When Mg4Sc5Ni (P4/mmm) (-1% [001] uniaxial strain) is calculated with OFR2, the calculated electronic band gap is 0.00 eV.

We ran B1WC on Ag2SiTe3 (Cc) and found that its calculated electronic band gap is 1.12 eV.

When HfCdGa2 (P4/mmm) (using the HfZnGa2 cell parameters) is calculated with HSEsol, the calculated electronic band gap is 0.00 eV.

When Co2Nb3Ge4 (C2/m) (using the Co2Hf3Ge4 cell parameters) is calculated with HSE06, the calculated electronic band gap is 0.00 eV.

When ScTaPt4Ga2 (P-6m2) (at 6 GPa) is calculated with HSE12s+SOC, the calculated electronic band gap is 0.00 eV.

When C20H14S2 (P21/c) (under an applied pressure of 4 GPa) is calculated with GLLB-SC, the calculated electronic band gap is 1.35 eV.

We ran LDA on ordered Cs0.5Rb1.5RhSb2 (Amm2) and found that its calculated electronic band gap is 0.00 eV.

When Au2CuPbSe4 (I-42m) is calculated with HSE06, the calculated electronic band gap is 0.00 eV.